First-principles data

[r2SCAN ΔSCF] low-density amorphous InGaZnO₄ (4.75 g/cm³), In atom (neighbours O at 2.04, 2.16, 2.16 and 2.24 Å; H at 1.82 Å; nearest metal In at 3.04 Å; 1.66 Å from the defect) at an O vacancy holding one H (charge +1; as H on metal; the missing O was bonded to 2 In and 1 Zn; nearest metals In at 1.7 Å, In at 2.4 Å, Ga at 3.1 Å, Zn at 3.3 Å and In at 3.6 Å) (remark: not checked against measurements; a learned potential made the glass; without the cell's charged background, about 0.2 eV higher per unit of positive charge): ΔE_B(In 3d) with respect to the pristine-film In average = 0.16 eV